First-principles data

Sn₂La₂ZnMg (space group Immm, #71)
functional: r2SCAN
N(E) within ~0.4 eV of EF: 0.461 states/eV per atom
G_VRH: 33.75 GPa
isotropic Young's modulus in the Voigt–Reuss–Hill (VRH) scheme: 83.99 GPa
energy of mixing ΔE_mix (reference states: MgLaSn and ZnLaSn, both in space group I4/mmm): -0.068 meV per atom
ν (Hill average): 0.244
speed of sound (longitudinal, polycrystalline): 4.060 km s⁻¹

NiCo₈Zr₃ (space group Cm, #8), neutral Co vacancy (VCo) (site 3 of 4), supercell size: 36 atoms
functional: HSE06
N(E) within ~0.4 eV of EF: 0.404 states/eV per atom
spin polarisation near the Fermi level: 11.81 %
net magnetic moment of the simulation cell (spin only): 35.18 μ_B
largest atomic spin magnetic moment: 2.003 μ_B

NaCl-type MnN, Pb at the Mn position (PbMn), 1 in every 16 substituted
functional: HSE06
remark: not the ground state
N(E) within ~0.4 eV of EF: 0.210 states/eV per atom
spin polarisation near the Fermi level: 95.90 %
largest atomic spin magnetic moment: 3.945 μ_B

YGeS (space group I4/mmm, #139)
functional: LDA
N(E) within ~0.4 eV of EF: 0.384 states/eV per atom